{"compound": "W2S3Se", "space_group": "Pmc21", "system": "two-dimensional (2D) nanosheet, 2-layer", "method": "HSEsol", "remark": "doubtful", "E_vac − E_CBM [eV]": 4.24}
{"compound": "Nb4As3P", "space_group": "C2", "method": "PBE", "lattice parameter a [Å]": 10.90, "unit cell dimension b [Å]": 11.68, "c [Å]": 9.734}
{"compound": "chalcopyrite BeSiAs2", "system": "(110) surface plane, d_slab = 11.3 Å", "method": "HSE06@PBE", "calculated min. direct gap [eV]": 1.738}
{"compound": "arsenopyrite (FeAsS)", "system": "(001) surface plane, d_slab = 10.7 Å", "method": "PBEsol", "remark": "doubtful", "vacuum work function [eV]": 4.92}